Calculated properties

Formula	Symmetry	Method	ω_max(Γ) without LO-TO splitting [cm^-1]	Lowest optic-mode frequency ω_opt,min [cm^-1]	RMS phonon frequency [cm^-1]
lutetium rhenium boride LuReB₄	Cmmm, #65	DFT (r2SCAN)	938	116	533